DFT results

1. ordered SnSe0.5S1.5 (Pm): r2SCAN+rVV10 and r2SCAN peak electromechanical coupling k² of the shear thickness mode 0.1 %, largest effective e31 of a substrate-clamped film 0.09 C/m2, highest figure of merit for piezoelectric energy harvesting 0.06 GPa
2. ZrAg2BaS4 (I222): r2SCAN+rVV10 and r2SCAN peak electromechanical coupling k² of the shear thickness mode 2.8 %, largest effective e31 of a substrate-clamped film 0.30 C/m2, highest figure of merit for piezoelectric energy harvesting 0.74 GPa